Simulation summary

Compound	Method	Distance between the newly bonded Cu and N atoms in the first product [Å]	Mayer bond order between the newly bonded Cu and N atoms in the first product	net atomic charge of Cu in the first product by Hirshfeld partitioning [e]	Length of the newly formed H–I bond in the second product [Å]	Mayer bond order between the newly bonded H and I atoms in the second product
gas-phase CuI + HN(CH3)2 ⟶ Cu(N(CH3)2) + HI	ωB97X-D3(BJ)	1.83	0.94	0.36	1.61	0.99